DFT results

Crystal & System & Theory & Remark & Binding energy to a neighbouring Ru vacancy (positive if they attract) [eV] \\
\hline
Sn at an Ru site in a-Ru$_{80}$P$_{20}$ & site-averaged & PBEsol on r²SCAN geometries & not checked against measurements; a learned potential made the glass; sites were chosen for an easy hop of the host's atom & 0.58 \\